an adlayer of HCOO on Cu(111) (0.9 nm² cell) was studied in rev-vdW-DF2, where its mean energy of formation per adspecies at a surface density of 1.1 nm⁻², relative to H<sub>2</sub>O(g), CH<sub>4</sub>(g) and H<sub>2</sub>(g) equals 1.38 eV, its mean energy of formation per adspecies at a surface density of 2.2 nm⁻², relative to H<sub>2</sub>O(g), CH<sub>4</sub>(g) and H<sub>2</sub>(g) equals 1.36 eV, its mean energy of formation per adspecies at a surface density of 3.3 nm⁻², relative to H<sub>2</sub>O(g), CH<sub>4</sub>(g) and H<sub>2</sub>(g) equals 1.35 eV, its mean energy of formation per adspecies at a surface density of 4.4 nm⁻², relative to H<sub>2</sub>O(g), CH<sub>4</sub>(g) and H<sub>2</sub>(g) equals 1.36 eV, its mean energy of formation per adspecies at a surface density of 5.5 nm⁻², relative to H<sub>2</sub>O(g), CH<sub>4</sub>(g) and H<sub>2</sub>(g) equals 1.38 eV and its mean energy of formation per adspecies at a surface density of 6.7 nm⁻², relative to H<sub>2</sub>O(g), CH<sub>4</sub>(g) and H<sub>2</sub>(g) equals 1.41 eV.
the Si-terminated hexagonal MoSi<sub>2</sub>(10-11) surface with a layer of adsorbed H atoms (slab cell with a surface area of 1.07 nm²) was studied in r2SCAN+rVV10//rev-vdW-DF2 (remark: not checked against measurements; lies above a mixture of thinner and denser layers in rev-vdW-DF2), where its average formation energy per adsorbate with respect to H<sub>2</sub> gas, 9.4 adsorbates/nm² equals -0.32 eV.